Relaxed structures from a DFT study of Ru substituting for Co at the Σ3 (112)[1-10] symmetric tilt grain boundary in fluorite CoSi2

They can include metastable forms and reference structures, such as a clean host or a free molecule. Learned potentials proposed many of the starting structures, and made any amorphous part.

A periodic cell (Co65RuSi132), relaxed in r2SCAN with the first 27 atoms held:
198
Lattice="11.276 0 0 0 9.2068 0 0 0 24.1439" pbc="T T T"
Si 0.94 2.665 0.966
Si 4.698 2.665 0.966
Si 8.457 2.665 0.966
Co 0.94 4.941 1.145
Co 4.698 4.941 1.145
Co 8.457 4.941 1.145
Si 0.94 7.253 1.174
Si 4.698 7.253 1.174
Si 8.457 7.253 1.174
Si 0.94 2.049 22.768
Si 4.698 2.049 22.768
Si 8.457 2.049 22.768
Si 0.94 6.707 22.861
Si 4.698 6.707 22.861
Si 8.457 6.707 22.861
Co 0.94 4.336 22.952
Co 4.698 4.336 22.952
Co 8.457 4.336 22.952
Si 2.819 5.311 23.992
Si 6.578 5.311 23.992
Si 10.336 5.311 23.992
Co 2.819 7.699 24.004
Co 6.578 7.699 24.004
Co 10.336 7.699 24.004
Si 2.819 0.884 24.141
Si 6.578 0.884 24.141
Si 10.336 0.884 24.141
Co 2.82 1.852 1.997
Co 6.577 1.852 1.996
Co 10.336 1.853 1.997
Si 2.818 8.723 2.092
Si 6.577 8.723 2.092
Si 10.335 8.723 2.092
Si 2.819 4.178 2.206
Si 6.578 4.178 2.205
Si 10.337 4.178 2.206
Si 0.939 1.132 3.181
Si 4.699 1.131 3.182
Si 8.455 1.131 3.182
Co 0.939 8.054 3.245
Co 4.697 8.053 3.245
Co 8.456 8.053 3.245
Si 0.94 5.718 3.267
Si 4.698 5.717 3.266
Si 8.457 5.717 3.266
Si 2.821 2.627 4.244
Si 6.578 2.628 4.242
Si 10.335 2.627 4.244
Co 2.819 4.94 4.345
Co 6.578 4.942 4.343
Co 10.336 4.941 4.345
Si 2.818 7.251 4.346
Si 6.577 7.253 4.345
Si 10.335 7.252 4.346
Co 0.94 1.882 5.339
Co 4.704 1.881 5.338
Co 8.453 1.882 5.338
Si 0.94 4.191 5.418
Si 4.7 4.186 5.418
Si 8.457 4.186 5.418
Si 0.94 8.78 5.417
Si 4.699 8.781 5.414
Si 8.457 8.781 5.414
Si 2.825 1.11 6.414
Si 6.578 1.113 6.436
Si 10.332 1.11 6.414
Si 2.819 5.717 6.506
Si 6.577 5.717 6.504
Si 10.335 5.717 6.506
Co 2.819 8.014 6.518
Co 6.578 8.017 6.517
Co 10.338 8.014 6.518
Si 0.937 2.674 7.502
Si 4.712 2.66 7.51
Si 8.438 2.66 7.51
Co 0.939 4.973 7.607
Co 4.7 4.963 7.602
Co 8.454 4.963 7.602
Si 0.94 7.261 7.624
Si 4.7 7.253 7.608
Si 8.455 7.253 7.608
Co 2.836 1.889 8.566
Co 6.576 1.88 8.611
Co 10.315 1.889 8.567
Si 2.828 8.78 8.649
Si 10.322 8.78 8.649
Si 2.82 4.179 8.665
Si 6.577 4.175 8.668
Si 10.334 4.179 8.664
Si 6.575 8.778 8.653
Si 0.938 1.112 9.488
Si 4.696 1.108 9.63
Si 8.457 1.108 9.63
Si 0.938 5.643 9.772
Si 4.699 5.638 9.765
Si 8.452 5.638 9.765
Co 4.696 8.036 9.839
Co 8.453 8.036 9.839
Co 0.937 8.068 9.872
Si 2.85 2.532 10.74
Si 10.302 2.532 10.74
Si 2.822 7.158 10.7
Si 6.575 7.159 10.701
Si 10.328 7.158 10.7
Si 6.576 2.502 10.783
Co 2.822 4.878 10.887
Co 6.575 4.869 10.884
Co 10.328 4.877 10.886
Ru 0.94 1.377 11.858
Co 4.691 1.51 11.922
Co 8.464 1.512 11.923
Si 0.937 3.888 11.947
Si 4.697 3.89 11.932
Si 8.456 3.891 11.932
Si 0.937 8.174 12.128
Si 4.69 8.333 12.069
Si 8.46 8.333 12.068
Si 2.826 6.536 13.047
Si 6.574 6.547 13.042
Si 10.322 6.537 13.046
Si 6.576 1.962 13.241
Co 2.832 4.275 13.234
Co 6.577 4.273 13.225
Co 10.321 4.277 13.235
Si 2.832 1.972 13.264
Si 10.322 1.974 13.265
Co 0.936 7.282 14.128
Co 4.695 7.365 14.075
Co 8.453 7.366 14.074
Si 0.938 0.416 14.227
Si 4.698 0.49 14.167
Si 8.454 0.49 14.167
Si 0.939 4.982 14.302
Si 4.705 5.036 14.291
Si 8.448 5.036 14.291
Co 2.821 1.148 15.331
Co 10.331 1.148 15.331
Co 6.576 1.16 15.316
Si 6.576 3.49 15.343
Si 2.816 8.067 15.276
Si 6.576 8.082 15.268
Si 10.334 8.067 15.276
Si 2.819 3.482 15.352
Si 10.333 3.482 15.353
Si 4.697 6.582 16.328
Si 8.455 6.582 16.329
Si 0.938 1.936 16.425
Si 4.699 1.954 16.426
Si 8.453 1.955 16.426
Co 0.938 4.238 16.441
Co 4.699 4.268 16.426
Co 8.453 4.268 16.426
Si 0.938 6.551 16.358
Co 2.821 7.32 17.436
Co 6.576 7.326 17.427
Co 10.332 7.319 17.436
Si 2.821 0.417 17.499
Si 6.577 0.425 17.487
Si 10.333 0.416 17.499
Si 2.817 5.018 17.502
Si 6.576 5.025 17.501
Si 10.335 5.017 17.503
Si 0.938 8.086 18.522
Si 4.7 8.093 18.52
Si 8.453 8.093 18.52
Co 0.938 1.179 18.598
Co 4.699 1.188 18.596
Co 8.453 1.187 18.596
Si 0.939 3.478 18.599
Si 4.697 3.488 18.586
Si 8.456 3.487 18.586
Si 2.819 6.547 19.609
Si 10.336 6.546 19.609
Si 6.578 6.551 19.604
Si 2.818 1.949 19.684
Si 10.334 1.949 19.684
Si 6.576 1.953 19.685
Co 2.819 4.241 19.68
Co 6.577 4.244 19.677
Co 10.335 4.241 19.681
Si 0.94 0.422 20.733
Si 4.7 0.425 20.732
Si 8.457 0.424 20.732
Si 0.939 5.029 20.741
Si 4.698 5.031 20.74
Si 8.456 5.031 20.74
Co 0.941 7.321 20.691
Co 4.7 7.324 20.689
Co 8.458 7.324 20.689
Si 2.821 8.098 21.718
Si 6.58 8.099 21.718
Si 10.338 8.097 21.718
Si 2.82 3.568 21.839
Si 6.578 3.57 21.837
Si 10.336 3.568 21.839
Co 2.819 1.17 21.912
Co 6.578 1.172 21.912
Co 10.337 1.17 21.912

A periodic cell (Co65RuSi132), relaxed in r2SCAN with the first 27 atoms held:
198
Lattice="11.276 0 0 0 9.2068 0 0 0 24.1439" pbc="T T T"
Si 0.94 2.665 0.966
Si 4.698 2.665 0.966
Si 8.457 2.665 0.966
Co 0.94 4.941 1.145
Co 4.698 4.941 1.145
Co 8.457 4.941 1.145
Si 0.94 7.253 1.174
Si 4.698 7.253 1.174
Si 8.457 7.253 1.174
Si 0.94 2.049 22.768
Si 4.698 2.049 22.768
Si 8.457 2.049 22.768
Si 0.94 6.707 22.861
Si 4.698 6.707 22.861
Si 8.457 6.707 22.861
Co 0.94 4.336 22.952
Co 4.698 4.336 22.952
Co 8.457 4.336 22.952
Si 2.819 5.311 23.992
Si 6.578 5.311 23.992
Si 10.336 5.311 23.992
Co 2.819 7.699 24.004
Co 6.578 7.699 24.004
Co 10.336 7.699 24.004
Si 2.819 0.884 24.141
Si 6.578 0.884 24.141
Si 10.336 0.884 24.141
Co 2.818 1.85 1.998
Co 6.576 1.849 1.998
Co 10.338 1.851 1.998
Si 2.817 8.721 2.092
Si 6.577 8.72 2.092
Si 10.336 8.722 2.091
Si 2.819 4.174 2.208
Si 6.577 4.173 2.206
Si 10.337 4.175 2.207
Si 0.939 1.128 3.189
Si 4.694 1.126 3.183
Si 8.456 1.127 3.18
Co 0.937 8.049 3.245
Co 4.696 8.048 3.244
Co 8.456 8.049 3.243
Si 0.939 5.712 3.267
Si 4.696 5.711 3.265
Si 8.457 5.711 3.268
Si 2.816 2.62 4.248
Si 6.574 2.617 4.247
Si 10.338 2.62 4.248
Co 2.817 4.934 4.346
Co 6.574 4.931 4.344
Co 10.337 4.934 4.348
Si 2.816 7.243 4.342
Si 6.576 7.241 4.338
Si 10.334 7.245 4.344
Co 0.941 1.876 5.35
Co 4.691 1.87 5.344
Co 8.458 1.872 5.338
Si 0.94 4.177 5.428
Si 4.695 4.17 5.419
Si 8.455 4.175 5.414
Si 0.934 8.777 5.414
Si 4.697 8.774 5.413
Si 8.458 8.772 5.413
Si 6.574 1.096 6.419
Si 10.337 1.103 6.433
Si 2.815 1.106 6.451
Si 2.814 5.704 6.509
Si 6.57 5.7 6.505
Si 10.339 5.705 6.512
Co 2.815 8.01 6.504
Co 6.579 7.999 6.504
Co 10.332 8.006 6.514
Si 0.94 2.637 7.531
Si 4.681 2.63 7.525
Si 8.452 2.647 7.508
Co 0.942 4.944 7.618
Co 4.691 4.931 7.607
Co 8.453 4.953 7.596
Si 0.938 7.239 7.59
Si 4.692 7.227 7.572
Si 8.454 7.249 7.61
Co 2.809 1.867 8.636
Co 6.566 1.859 8.578
Co 10.333 1.871 8.599
Si 2.812 8.762 8.646
Si 6.566 8.759 8.637
Si 10.334 8.77 8.648
Si 2.815 4.168 8.688
Si 6.576 4.157 8.659
Si 10.331 4.166 8.665
Si 8.449 1.115 9.591
Si 0.929 1.09 9.68
Si 4.694 1.058 9.652
Si 8.445 5.648 9.747
Si 0.928 5.623 9.781
Si 4.706 5.614 9.764
Co 0.925 8.002 9.809
Co 4.701 7.962 9.78
Co 8.445 8.057 9.855
Si 6.563 2.493 10.724
Si 6.572 7.134 10.697
Si 2.809 7.157 10.683
Si 10.33 7.156 10.7
Si 2.815 2.537 10.771
Si 10.338 2.523 10.761
Co 6.596 4.841 10.885
Co 10.29 4.869 10.877
Co 2.833 4.886 10.958
Co 8.483 1.426 11.874
Co 4.73 1.462 11.909
Si 4.68 3.89 11.89
Si 0.97 3.981 11.882
Co 0.904 1.612 11.963
Si 8.478 3.82 11.987
Si 4.659 8.344 12.005
Si 0.949 8.388 12.029
Si 8.475 8.287 12.082
Si 2.8 6.397 12.966
Si 6.6 6.527 13.032
Si 10.325 6.54 13.04
Si 2.793 1.673 13.088
Si 6.684 1.92 13.14
Si 10.282 1.941 13.239
Co 10.413 4.251 13.226
Co 6.616 4.259 13.263
Co 4.646 7.319 14.034
Co 0.961 7.36 14.044
Ru 4.57 2.873 14.133
Co 8.449 7.358 14.092
Si 4.706 0.352 14.157
Si 0.906 0.473 14.186
Si 8.442 0.471 14.177
Si 8.508 5.035 14.281
Si 0.946 5.079 14.263
Si 4.82 5.182 14.322
Co 2.841 1.184 15.276
Co 6.514 1.212 15.27
Co 10.315 1.152 15.32
Si 10.335 3.489 15.348
Si 2.809 8.095 15.265
Si 6.557 8.089 15.254
Si 10.342 8.069 15.259
Si 2.738 3.508 15.449
Si 6.69 3.54 15.408
Si 0.929 6.611 16.326
Si 8.455 6.593 16.343
Si 0.926 1.949 16.418
Si 8.451 1.963 16.421
Co 0.944 4.298 16.384
Co 4.714 4.251 16.402
Co 8.505 4.289 16.448
Si 4.694 6.595 16.357
Si 4.693 1.929 16.52
Co 2.816 7.337 17.424
Co 6.569 7.349 17.42
Co 10.338 7.346 17.428
Si 2.813 0.43 17.472
Si 6.571 0.436 17.474
Si 10.329 0.431 17.497
Si 2.838 5.037 17.514
Si 6.588 5.04 17.506
Si 10.367 5.046 17.51
Si 0.94 8.107 18.523
Si 4.692 8.104 18.53
Si 8.454 8.103 18.518
Co 0.939 1.204 18.58
Co 4.69 1.185 18.623
Co 8.442 1.202 18.583
Si 0.94 3.509 18.566
Si 4.699 3.505 18.586
Si 8.461 3.503 18.595
Si 2.819 6.56 19.606
Si 6.579 6.562 19.6
Si 10.338 6.562 19.607
Si 2.812 1.96 19.692
Si 6.57 1.96 19.691
Si 10.332 1.961 19.678
Co 2.819 4.254 19.673
Co 6.574 4.255 19.676
Co 10.346 4.253 19.677
Si 0.94 0.435 20.724
Si 4.698 0.424 20.748
Si 8.456 0.432 20.724
Si 0.943 5.038 20.744
Si 4.696 5.035 20.745
Si 8.459 5.036 20.74
Co 0.941 7.33 20.688
Co 4.7 7.322 20.687
Co 8.458 7.329 20.686
Si 2.819 8.101 21.719
Si 6.581 8.1 21.719
Si 10.337 8.104 21.719
Si 2.818 3.571 21.834
Si 6.579 3.573 21.836
Si 10.338 3.573 21.836
Co 2.818 1.171 21.916
Co 6.58 1.172 21.915
Co 10.335 1.177 21.908

A periodic cell (Co65RuSi132), relaxed in r2SCAN with the first 27 atoms held:
198
Lattice="11.276 0 0 0 9.2068 0 0 0 24.1439" pbc="T T T"
Si 0.94 2.665 0.966
Si 4.698 2.665 0.966
Si 8.457 2.665 0.966
Co 0.94 4.941 1.145
Co 4.698 4.941 1.145
Co 8.457 4.941 1.145
Si 0.94 7.253 1.174
Si 4.698 7.253 1.174
Si 8.457 7.253 1.174
Si 0.94 2.049 22.768
Si 4.698 2.049 22.768
Si 8.457 2.049 22.768
Si 0.94 6.707 22.861
Si 4.698 6.707 22.861
Si 8.457 6.707 22.861
Co 0.94 4.336 22.952
Co 4.698 4.336 22.952
Co 8.457 4.336 22.952
Si 2.819 5.311 23.992
Si 6.578 5.311 23.992
Si 10.336 5.311 23.992
Co 2.819 7.699 24.004
Co 6.578 7.699 24.004
Co 10.336 7.699 24.004
Si 2.819 0.884 24.141
Si 6.578 0.884 24.141
Si 10.336 0.884 24.141
Co 2.819 1.852 1.996
Co 6.578 1.852 1.996
Co 10.336 1.852 1.996
Si 2.818 8.723 2.092
Si 6.577 8.723 2.092
Si 10.336 8.723 2.092
Si 2.819 4.177 2.202
Si 6.579 4.178 2.203
Si 10.336 4.178 2.203
Si 0.938 1.13 3.18
Si 4.699 1.13 3.18
Si 8.457 1.132 3.184
Co 0.939 8.053 3.245
Co 4.697 8.053 3.245
Co 8.456 8.055 3.245
Si 0.938 5.718 3.265
Si 4.7 5.718 3.265
Si 8.457 5.72 3.262
Si 2.819 2.626 4.242
Si 6.58 2.628 4.242
Si 10.334 2.628 4.242
Co 2.819 4.939 4.338
Co 6.582 4.943 4.338
Co 10.332 4.943 4.339
Si 2.818 7.252 4.345
Si 6.577 7.254 4.345
Si 10.335 7.254 4.345
Co 0.937 1.881 5.336
Co 4.702 1.881 5.336
Co 8.457 1.885 5.341
Si 0.938 4.185 5.402
Si 4.702 4.185 5.402
Si 8.457 4.189 5.422
Si 0.939 8.781 5.414
Si 4.699 8.781 5.414
Si 8.457 8.786 5.414
Si 2.819 1.107 6.407
Si 6.58 1.115 6.429
Si 10.334 1.115 6.429
Si 2.818 5.716 6.499
Si 6.593 5.722 6.497
Si 10.32 5.722 6.497
Co 2.819 8.012 6.52
Co 6.579 8.02 6.518
Co 10.335 8.02 6.518
Si 0.928 2.67 7.504
Si 4.705 2.67 7.504
Si 8.454 2.66 7.514
Co 0.923 4.976 7.575
Co 4.715 4.976 7.574
Co 8.457 4.962 7.615
Si 0.936 7.268 7.617
Si 4.702 7.268 7.618
Si 8.457 7.253 7.611
Co 2.817 1.877 8.554
Co 6.585 1.888 8.593
Co 10.325 1.888 8.593
Si 2.819 4.163 8.606
Si 2.817 8.786 8.645
Si 6.588 8.785 8.65
Si 10.32 8.785 8.65
Si 6.574 4.177 8.67
Si 10.339 4.177 8.67
Si 0.938 1.135 9.585
Si 4.697 1.135 9.585
Si 8.455 1.102 9.638
Si 0.898 5.677 9.72
Si 4.735 5.677 9.72
Si 8.454 5.617 9.785
Co 8.453 8.019 9.844
Co 0.917 8.093 9.867
Co 4.715 8.092 9.867
Si 2.817 2.413 10.748
Si 2.816 7.241 10.69
Si 6.577 7.153 10.712
Si 10.33 7.153 10.711
Si 6.581 2.49 10.768
Si 10.329 2.49 10.767
Ru 2.816 4.882 10.921
Co 6.561 4.858 10.899
Co 10.347 4.859 10.899
Co 0.933 1.406 11.887
Co 4.704 1.407 11.887
Co 8.457 1.518 11.924
Si 8.455 3.889 11.938
Si 0.911 3.742 12.046
Si 4.723 3.742 12.046
Si 0.931 8.268 12.106
Si 4.7 8.269 12.106
Si 8.455 8.33 12.072
Si 2.815 6.52 13.046
Si 6.574 6.525 13.051
Si 10.332 6.524 13.051
Si 2.817 1.933 13.222
Si 6.557 1.95 13.234
Si 10.354 1.95 13.234
Co 2.817 4.231 13.301
Co 6.592 4.265 13.251
Co 10.32 4.264 13.251
Co 0.934 7.329 14.103
Co 4.696 7.33 14.103
Co 8.454 7.365 14.077
Si 0.936 0.462 14.169
Si 4.698 0.462 14.169
Si 8.454 0.493 14.163
Si 0.929 5.01 14.316
Si 4.706 5.01 14.316
Si 8.456 5.037 14.307
Co 2.817 1.139 15.31
Co 6.572 1.152 15.315
Co 10.337 1.152 15.315
Si 2.817 8.06 15.279
Si 6.575 8.073 15.274
Si 10.335 8.073 15.275
Si 2.817 3.466 15.392
Si 6.58 3.481 15.363
Si 10.33 3.481 15.363
Si 0.936 6.567 16.347
Si 4.697 6.568 16.347
Si 8.455 6.582 16.333
Si 0.939 1.941 16.422
Si 4.696 1.941 16.422
Si 8.455 1.951 16.42
Co 8.455 4.267 16.441
Co 0.931 4.251 16.451
Co 4.704 4.251 16.451
Co 2.817 7.317 17.439
Co 6.578 7.323 17.435
Co 10.333 7.323 17.435
Si 2.817 0.414 17.489
Si 6.576 0.42 17.488
Si 10.335 0.42 17.488
Si 2.817 5.016 17.506
Si 6.58 5.022 17.51
Si 10.332 5.022 17.51
Si 0.938 8.089 18.521
Si 4.698 8.088 18.521
Si 8.456 8.093 18.521
Co 0.939 1.181 18.593
Co 4.696 1.181 18.594
Co 8.455 1.186 18.591
Si 0.937 3.479 18.604
Si 4.699 3.479 18.603
Si 8.456 3.485 18.594
Si 2.819 6.545 19.612
Si 6.578 6.548 19.61
Si 10.336 6.548 19.61
Si 2.818 1.946 19.684
Si 6.576 1.949 19.682
Si 10.335 1.949 19.683
Co 2.818 4.239 19.684
Co 6.578 4.242 19.685
Co 10.335 4.242 19.685
Si 0.94 0.423 20.732
Si 4.699 0.423 20.732
Si 8.458 0.425 20.73
Si 0.939 5.03 20.743
Si 4.698 5.03 20.743
Si 8.456 5.031 20.743
Co 0.941 7.323 20.69
Co 4.699 7.322 20.69
Co 8.458 7.324 20.69
Si 2.821 8.098 21.719
Si 6.58 8.098 21.719
Si 10.338 8.099 21.719
Si 2.819 3.568 21.842
Si 6.578 3.568 21.842
Si 10.337 3.568 21.842
Co 2.819 1.17 21.912
Co 6.577 1.171 21.911
Co 10.337 1.171 21.911

A periodic cell (Co65RuSi132), relaxed in r2SCAN with the first 27 atoms held:
198
Lattice="11.276 0 0 0 9.2068 0 0 0 24.1439" pbc="T T T"
Si 0.94 2.665 0.966
Si 4.698 2.665 0.966
Si 8.457 2.665 0.966
Co 0.94 4.941 1.145
Co 4.698 4.941 1.145
Co 8.457 4.941 1.145
Si 0.94 7.253 1.174
Si 4.698 7.253 1.174
Si 8.457 7.253 1.174
Si 0.94 2.049 22.768
Si 4.698 2.049 22.768
Si 8.457 2.049 22.768
Si 0.94 6.707 22.861
Si 4.698 6.707 22.861
Si 8.457 6.707 22.861
Co 0.94 4.336 22.952
Co 4.698 4.336 22.952
Co 8.457 4.336 22.952
Si 2.819 5.311 23.992
Si 6.578 5.311 23.992
Si 10.336 5.311 23.992
Co 2.819 7.699 24.004
Co 6.578 7.699 24.004
Co 10.336 7.699 24.004
Si 2.819 0.884 24.141
Si 6.578 0.884 24.141
Si 10.336 0.884 24.141
Co 2.82 1.853 1.996
Co 6.577 1.855 1.997
Co 10.335 1.853 1.996
Si 2.82 8.726 2.091
Si 6.577 8.726 2.087
Si 10.335 8.725 2.091
Si 2.82 4.178 2.205
Si 6.578 4.18 2.206
Si 10.336 4.178 2.205
Si 0.939 1.133 3.179
Si 4.699 1.135 3.185
Si 8.455 1.134 3.185
Co 0.939 8.055 3.242
Co 4.7 8.057 3.24
Co 8.453 8.057 3.24
Si 0.94 5.72 3.266
Si 4.699 5.721 3.264
Si 8.455 5.721 3.264
Si 2.821 2.63 4.242
Si 6.577 2.634 4.244
Si 10.334 2.629 4.242
Co 2.821 4.944 4.343
Co 6.577 4.949 4.342
Co 10.335 4.944 4.343
Si 2.821 7.253 4.333
Si 6.576 7.258 4.345
Si 10.332 7.253 4.333
Co 0.94 1.884 5.334
Co 4.703 1.89 5.341
Co 8.453 1.89 5.341
Si 0.94 4.191 5.406
Si 4.702 4.194 5.42
Si 8.454 4.193 5.419
Si 0.94 8.785 5.415
Si 4.707 8.792 5.405
Si 8.449 8.792 5.405
Si 2.823 1.121 6.422
Si 6.578 1.122 6.436
Si 10.332 1.121 6.421
Si 2.822 5.726 6.506
Si 6.577 5.724 6.504
Si 10.333 5.726 6.506
Co 2.832 8.023 6.492
Co 6.577 8.026 6.517
Co 10.324 8.023 6.492
Si 0.937 2.676 7.492
Si 4.72 2.671 7.511
Si 8.431 2.67 7.511
Co 0.94 4.968 7.591
Co 4.703 4.973 7.603
Co 8.452 4.972 7.602
Si 0.939 7.258 7.586
Si 4.7 7.258 7.608
Si 8.454 7.258 7.607
Co 2.844 1.923 8.576
Co 6.576 1.881 8.614
Co 10.307 1.922 8.576
Si 2.884 8.816 8.602
Si 10.265 8.816 8.603
Si 2.821 4.199 8.663
Si 6.577 4.177 8.668
Si 10.333 4.199 8.662
Si 6.575 8.78 8.655
Si 4.698 1.111 9.641
Si 8.454 1.11 9.642
Si 0.938 1.248 9.555
Si 0.938 5.607 9.772
Si 4.695 5.626 9.773
Si 8.455 5.625 9.772
Co 4.704 8.03 9.845
Co 8.444 8.029 9.843
Ru 0.937 8.146 9.922
Si 6.575 7.15 10.704
Si 2.839 2.489 10.773
Si 6.576 2.493 10.789
Si 10.313 2.489 10.773
Si 2.877 7.11 10.755
Si 10.272 7.11 10.754
Co 2.812 4.834 10.898
Co 10.338 4.835 10.896
Co 6.575 4.862 10.888
Co 0.94 1.389 11.854
Co 4.689 1.499 11.932
Co 8.466 1.5 11.933
Si 4.705 3.877 11.938
Si 8.446 3.879 11.936
Si 0.937 3.785 11.972
Si 4.718 8.321 12.083
Si 8.434 8.322 12.082
Si 0.938 8.246 12.203
Si 2.826 6.503 13.088
Si 6.574 6.54 13.051
Si 10.322 6.504 13.088
Si 2.78 1.927 13.23
Si 10.373 1.929 13.231
Si 6.576 1.955 13.245
Co 2.822 4.237 13.239
Co 10.329 4.237 13.239
Co 6.576 4.271 13.238
Co 0.936 7.308 14.144
Co 4.702 7.357 14.096
Co 8.446 7.357 14.095
Si 0.937 0.456 14.209
Si 4.693 0.486 14.169
Si 8.458 0.486 14.169
Si 0.938 4.989 14.299
Si 4.696 5.026 14.294
Si 8.455 5.026 14.294
Co 2.812 1.145 15.321
Co 10.338 1.145 15.321
Co 6.575 1.154 15.322
Si 2.823 8.063 15.293
Si 6.575 8.078 15.282
Si 10.327 8.064 15.293
Si 2.819 3.472 15.356
Si 6.575 3.485 15.351
Si 10.332 3.472 15.356
Si 4.697 6.573 16.341
Si 8.453 6.573 16.341
Si 0.937 1.938 16.432
Si 4.694 1.947 16.422
Si 8.457 1.947 16.422
Co 0.937 4.24 16.437
Co 4.696 4.26 16.43
Co 8.455 4.26 16.43
Si 0.937 6.553 16.366
Co 2.821 7.315 17.448
Co 6.575 7.321 17.437
Co 10.33 7.315 17.447
Si 2.819 0.414 17.494
Si 6.577 0.42 17.491
Si 10.334 0.414 17.494
Si 2.815 5.013 17.504
Si 6.575 5.018 17.503
Si 10.335 5.014 17.504
Si 0.938 8.085 18.524
Si 4.699 8.09 18.525
Si 8.452 8.09 18.525
Co 0.938 1.177 18.599
Co 4.696 1.183 18.594
Co 8.455 1.184 18.594
Si 0.939 3.477 18.597
Si 4.698 3.482 18.589
Si 8.456 3.483 18.589
Si 2.82 6.541 19.616
Si 6.577 6.546 19.61
Si 10.335 6.542 19.616
Si 2.817 1.946 19.685
Si 6.576 1.949 19.683
Si 10.334 1.946 19.685
Co 2.819 4.237 19.681
Co 6.577 4.24 19.679
Co 10.335 4.237 19.682
Si 0.94 0.42 20.735
Si 4.699 0.423 20.732
Si 8.457 0.423 20.732
Si 0.939 5.026 20.741
Si 4.698 5.028 20.741
Si 8.456 5.028 20.741
Co 0.941 7.318 20.692
Co 4.7 7.321 20.692
Co 8.457 7.322 20.692
Si 2.821 8.097 21.719
Si 6.579 8.098 21.72
Si 10.338 8.097 21.719
Si 2.82 3.567 21.84
Si 6.578 3.568 21.839
Si 10.336 3.567 21.84
Co 2.82 1.169 21.913
Co 6.578 1.171 21.911
Co 10.336 1.169 21.913
